Simulation summary

Within DD-PBE0 on HSE06 geometries, H in an interstitial position next to H in an interstitial position (H_i–H_i) in zirconium silicate (ZrSiO4) in I41/amd, tetragonal (charge -1, spin 1/2, about C1 symmetry, nucleus: Zr with 8 O at 2.15 to 2.30 Å and 2 H at 2.29 to 2.46 Å, 3.63 Å from the atom with the most spin) (remark: this charge is never the stable one) is found to have a Voronoi spin population of the atom of 0.092 electrons.